Simulation summary

monoclinic C12H16N2O4S2 (space group P21) by r2SCAN+rVV10 → electron m* (∥ b) 9.9 m0, effective electron mass at 2° to the a direction 23 m0